Computed values

Crystal & Symmetry & Case & Theory & Remark & Result \\
\hline
NiCo2Ge2(11-20) surface & #187 & 7.7 Å slab & HSE06 & not the ground state & DOS near E_F (about ±0.2 eV) 0.257 states/eV per atom; spin polarization ratio near the Fermi energy 30.05 %; maximum spin magnetic moment on a single atom 1.916 Bohr magnetons \\
SrAuP & - & thin film exposing the (100) face, slab thickness of about 8 Å, indexed in the ordered cell, Au atoms nearest the surface replaced with Hg & PBEsol & - & computed energy band gap 0.0 eV \\